DFT results

| Crystal | Symmetry | Case | Theory | Work function [eV] |
|---|---|---|---|---|
| Y₆C₂N(401̄) surface | #12 | - | LDA | 3.34 |
| Nb₂Si(112) surface | #140 | - | r2SCAN | 3.92 |
| ThAu2In | Fm-3m | (110) surface | r²SCAN+rVV10 | 4.04 |
| TiNb₂C(021) surface | #65 | - | r²SCAN+rVV10 | 4.49 |
| Lu5Te7 | C2/m | (101) surface | r2SCAN | 3.99 |
| Sc3SbS | C2/c | (24-1) surface | r2SCAN | 3.52 |
| PtCd(101) surface | #123 | - | r2SCAN | 4.68 |
| Nd₃CuGa₃(100) surface | #12 | - | r2SCAN | 2.39 |
| Zr5O2 | C2/c | (510) surface | r2SCAN | 3.68 |
| RhTe2 | Pa-3 | (201) surface | PBEsol | 4.71 |
| LaPO(021) surface | #63 | - | r2SCAN | 3.87 |
| Sc₂SbSe(011) surface | #59 | - | r²SCAN+rVV10 | 3.29 |
| Sc4Pd3In | R-3m | (11-20) surface | r2SCAN | 3.70 |
| Zr₃As(101) surface | #86 | - | r2SCAN | 3.54 |
| LaTa₂Ir₂(103) surface | #139 | - | r2SCAN | 3.56 |
| Ni₈GaAs₂(001) surface | #71 | spin-unpolarized | PBEsol | 4.87 |